First-principles data

r2SCAN predicts that Ru$_{2}$Si (Pnma) has a CIE L* of 82, a CIE a* of 0.00, a CIELAB b* of 0.00 and a C*$_{ab}$ of 0.00.
r2SCAN predicts that Hf4Ni3Ir (Pm) has a CIE L* of 78, a CIE a* of -2, a CIELAB b* of 4 and a C*$_{ab}$ of 5.
r2SCAN gives Mg2Zr (Cmcm) a CIE L* of 83, a CIE a* of 0.00, a CIELAB b* of -1 and a C*$_{ab}$ of 1.
r2SCAN+rVV10 predicts that BiYTe (P4/nmm) has a CIE L* of 65, a CIE a* of 2, a CIELAB b* of -9 and a C*$_{ab}$ of 9.
r2SCAN predicts that Ca3LaPt2 (Pmc21) has a CIE L* of 80, a CIE a* of -6, a CIELAB b* of 28 and a C*$_{ab}$ of 29.
r2SCAN predicts that Sc3Au4Zn2Ga2 (P-3m1) has a CIE L* of 79, a CIE a* of -4, a CIELAB b* of 4 and a C*$_{ab}$ of 5.
r2SCAN gives Ni$_{2}$Mg$_{3}$Si (Fd$\bar{3}$m) a CIE L* of 83, a CIE a* of 1, a CIELAB b* of 3 and a C*$_{ab}$ of 3.
r2SCAN predicts that Zn$_{6}$Cu$_{2}$Mg (Immm) has a CIE L* of 87, a CIE a* of -1, a CIELAB b* of -2 and a C*$_{ab}$ of 2.